Calculations on a free-standing 0.63 nm diameter [001] nanowire of WSi2 (tungsten disilicide) (I4/mmm) (18 atoms/cell, cell formula W6Si12) with DFT (r2SCAN) yield a fractional coordination loss 1 − ⟨Z⟩/Z_bulk of the ideal cut (neighbors within 3.13 Å) of 33 % and a fraction of atoms with CN < CN_bulk in the ideal bulk-truncated structure of 100 %.
With DFT (r2SCAN), we obtain for a free-standing 1.51 nm diameter [2-1-10] nanowire of Ru (ruthenium) (P63/mmc) (periodic cell containing 36 atoms) a fractional coordination loss 1 − ⟨Z⟩/Z_bulk of the ideal cut (neighbors within 3.17 Å) of 16 % and a fraction of atoms with CN < CN_bulk in the ideal bulk-truncated structure of 50 %.
With DFT (r2SCAN), we obtain for a free-standing 0.65 nm diameter [100] nanowire of CoSi (cobalt monosilicide) (P213) (14 atoms/cell, cell formula Co7Si7) a fractional coordination loss 1 − ⟨Z⟩/Z_bulk of the ideal cut (neighbors within 2.75 Å) of 36 % and a fraction of atoms with CN < CN_bulk in the ideal bulk-truncated structure of 86 %.
With DFT (r2SCAN), we obtain for a free-standing 0.49 nm diameter [110] nanowire of RhAl (rhodium aluminide) (Pm-3m) (6 atoms/cell, cell formula Al3Rh3) a fractional coordination loss 1 − ⟨Z⟩/Z_bulk of the ideal cut (neighbors within 3.09 Å) of 57 % and a fraction of atoms with CN < CN_bulk in the ideal bulk-truncated structure of 100 %.
Calculations on a free-standing 0.64 nm diameter [100] nanowire of Rh (Fm-3m) (9 atoms per repeat) with DFT (r2SCAN) yield a fractional coordination loss 1 − ⟨Z⟩/Z_bulk of the ideal cut (neighbors within 3.23 Å) of 41 % and a fraction of atoms with CN < CN_bulk in the ideal bulk-truncated structure of 89 %.
With DFT (r2SCAN), we obtain for a free-standing 1.73 nm diameter [111] nanowire of Nb (niobium) (Im-3m) (periodic cell containing 37 atoms) a fractional coordination loss 1 − ⟨Z⟩/Z_bulk of the ideal cut (neighbors within 3.45 Å) of 16 % and a fraction of atoms with CN < CN_bulk in the ideal bulk-truncated structure of 49 %.
Calculations on a free-standing 0.62 nm diameter [111] nanowire of ZrN (Fm-3m) (20 atoms per repeat, as Zr10N10) with DFT (r2SCAN) yield a fractional coordination loss 1 − ⟨Z⟩/Z_bulk of the ideal cut (neighbors within 2.75 Å) of 37 % and a fraction of atoms with CN < CN_bulk in the ideal bulk-truncated structure of 80 %.